First-principles data

[transition-state theory on optB88-vdW//r²SCAN+rVV10] clean tungsten (110) surface, MoO2Cl2 adsorbed on a full inhibitor layer of acetic acid (bound by AcOH → C2H3O2* + ½ H2; 7.4 per nm²), less one molecule per cell,, 1.48 nm² supercell, gas pressure 10 Pa (remark: not checked against measurements; the inhibitors move aside, over an unknown barrier; with estimated vibrations): log10(equilibrium coverage) of the molecularly adsorbed species at 400 °C, as a fraction of sites and with reactions neglected = -5.9
[transition-state theory on optB88-vdW//r²SCAN+rVV10] a-SiO2 slab with 4.1 surface OH per nm², dichlorobis(cyclopentadienyl)hafnium adsorbed on a full inhibitor layer of bis(dimethylamino)dimethylsilane (bound by SiMe2(NMe2)2 + H* → SiC4H12N* + C2H7N; 2.1 per nm²), 1.45 nm² supercell, gas pressure 10 Pa (remark: not checked against measurements; one patch of a glass that a learned potential made; the slab has a lower form; with estimated vibrations): log10(equilibrium coverage) of the molecularly adsorbed species at 250 °C, as a fraction of sites and with reactions neglected = -3.5
[transition-state theory on optB88-vdW//r²SCAN+rVV10] clean ruthenium (0001) surface, (2,4-dimethylpentadienyl)(ethylcyclopentadienyl)ruthenium adsorbed on a full inhibitor layer of acetic acid (bound by AcOH → C2H3O2* + ½ H2; 7.6 per nm²), less one molecule per cell,, 1.57 nm² supercell, gas pressure 10 Pa (remark: not checked against measurements; with estimated vibrations): log10(equilibrium coverage) of the molecularly adsorbed species at 250 °C, as a fraction of sites and with reactions neglected = -8.9
[transition-state theory on optB88-vdW//r²SCAN+rVV10] clean TiN(100) surface, acetic acid adsorbed, 1.16 nm² supercell, gas pressure 10 Pa (remark: not checked against measurements; its electronic state is in doubt): log10(equilibrium coverage) of the molecularly adsorbed species at 250 °C, as a fraction of sites and with reactions neglected = -2.4
[transition-state theory on ωB97M-V//r²SCAN+rVV10] a-Al2O3 slab with 7.2 surface OH per nm², MoO2Cl2 adsorbed on a full inhibitor layer of acetic acid (bound by AcOH + OH* → C2H3O2* + H2O; 5.4 per nm²), less one molecule per cell,, 1.11 nm² supercell, gas pressure 10 Pa (remark: not checked against measurements; one patch of a glass that a learned potential made; the reference layer relaxed to a lower form; the slab has a lower form; with estimated vibrations): log10(equilibrium coverage) of the molecularly adsorbed species at 400 °C, as a fraction of sites and with reactions neglected = -4.8
[transition-state theory on r²SCAN+rVV10] clean molybdenum (110) surface, bis(cyclopentadienyl)dihydridomolybdenum adsorbed on a full inhibitor layer of aniline (bound by aniline → C6H6N* + ½ H2; 2.6 per nm²), less one molecule per cell,, 1.54 nm² supercell, gas pressure 10 Pa (remark: not checked against measurements; with estimated vibrations): log10(equilibrium coverage) of the molecularly adsorbed species at 250 °C, as a fraction of sites and with reactions neglected = 0.0
[transition-state theory on rev-vdW-DF2//r²SCAN+rVV10] amorphous HfO2 with 6.7 OH per nm², H2O adsorbed on a full inhibitor layer of (diethylamino)trimethylsilane (bound by SiMe3(NEt2) + H* → SiC3H9* + C4H11N; 2.5 per nm²), 1.19 nm² cell, gas at 10 Pa (remark: r2SCAN+rVV10 missed its lab check on layers' densities and losses; one patch of a glass that a learned potential made): log10(equilibrium coverage) of the molecularly adsorbed species at 250 °C, as a fraction of sites and with reactions neglected = -4.6
[transition-state theory on rev-vdW-DF2//r²SCAN+rVV10] amorphous Si3N4 film surface with NH2 and NH site densities of 4.3 and 4.3 nm⁻², respectively, Mo(C6H6)2 adsorbed, 1.16 nm² supercell, gas pressure 10 Pa (remark: not checked against measurements; a structure isn't fully relaxed; one patch of a glass that a learned potential made; the slab has a lower form): log10(equilibrium coverage) of the molecularly adsorbed species at 250 °C, as a fraction of sites and with reactions neglected = -6.8
[transition-state theory on optB88-vdW//r²SCAN+rVV10] clean copper (111) surface, HfI4 adsorbed on a full inhibitor layer of acetic acid (bound by AcOH → C2H3O2* + ½ H2; 6.7 per nm²), 1.48 nm² supercell, gas pressure 10 Pa (remark: not checked against measurements; with estimated vibrations): log10(equilibrium coverage) of the molecularly adsorbed species at 250 °C, as a fraction of sites and with reactions neglected = -9.4